DFT results

r2SCAN+rVV10 run on cubic ZnS(110)/orthorhombic LaRhO3(100) stack finished: interface separation energy = 1.66 J/m², closest atomic contact across the interface = 2.05 Å, dipole-induced potential shift at the interface = 0.362 eV